Computed values

hexagonal RbMgCl3 (P63/mmc, hexagonal), (10-10) facet, terminated by Rb2Cl2 over 2 Cl, from the bulk band edges
functional: r²SCAN+rVV10
IP: 6.60 eV

trigonal BaGe4O9 (P321, trigonal), C_{O} center, 6g site at (0.25, 0.51, 0.33), under growth conditions most favorable to the defect
functional: r²SCAN with HSE06 band edges
remark: further charges may be stable; The perfect crystal gains by a distortion that a defect or a carrier set off in another calculation, so it is probably unstable at 0 K, and these numbers are for the undistorted form
E_f(q = -2, EF = E_VBM): 12.57 eV

orthorhombic AgNb3O8 (Ibam, orthorhombic), Nb_{i} center
functional: r²SCAN with HSE06 band edges
remark: further charges may be stable
number of unpaired electrons (q = +5): 0.00
number of unpaired electrons (q = +4): 1
number of unpaired electrons (q = +2): 1
number of unpaired electrons (q = +1): 0.00

orthorhombic Y4C5 (Pbam, orthorhombic), (010) facet, terminated by Y over C and Y
functional: r2SCAN
WF: 3.05 eV

hexagonal Na3As (P63/mmc, hexagonal), O_{As} center
functional: DD-RSH-CAM
(+1/0) donor level above the valence band: 1.07 eV
(+1/0) donor level below the conduction band: 0.00 eV

SrZn(CO3)2 (R-3), (01-12) surface, ending in half a plane of O over C, O, half a plane of O and SrZn, from the bulk band edges
functional: r2SCAN
E_vac − E_CBM: 2.43 eV

rhombohedral BaMg3(CO3)4 (R32, rhombohedral), H_{i} center, defect formation energy minimized over growth conditions
functional: r²SCAN with HSE06 band edges
formation energy (EF = Eg/2): 1.69 eV

zincblende CdTe, In_{Cd}–In_{Cd}
functional: HSE06
binding energy Eb (In_{Cd}[+1] + In_{Cd}[+1] ⇌ (In_{Cd}–In_{Cd})[+2], positive if bound): -0.30 eV
binding energy Eb (In_{Cd}[+1] + In_{Cd}[+1] + 2 e⁻ ⇌ (In_{Cd}–In_{Cd})[0], positive if bound): -0.23 eV

triclinic C4H14MnN8O6 (P-1, triclinic), (111) facet, terminated by H (out of CH3N) over O, half a plane of H, half a plane of H, half a plane of H, O, N, CH2N (out of CH3N) and CH, from the bulk band edges
functional: r²SCAN+rVV10
IP: 3.88 eV

MgGeTeO6 (P-31c), O vacancy
functional: r²SCAN with HSE06 band edges
remark: further charges may be stable
free-to-bound emission linewidth at 300 K (electron capture in charge state +1): 0.72 eV

zincblende SiGe (F-43m, cubic), Ga_{Si}–Ga_{Si}, ordered alloy structure
functional: r2SCAN
binding energy Eb (Ga_{Si}[−1] + Ga_{Si}[−1] ⇌ (Ga_{Si}–Ga_{Si})[−2], positive if bound): -0.30 eV

ErRh3Si2 (Imma), (011) surface, ending in half a plane of Rh over Er
functional: r2SCAN
WF: 3.20 eV